According to DD-RSH-CAM with spin-orbit coupling, Sr2MgTeO6 (space group I4/m) has a computed band gap of 6.4 eV.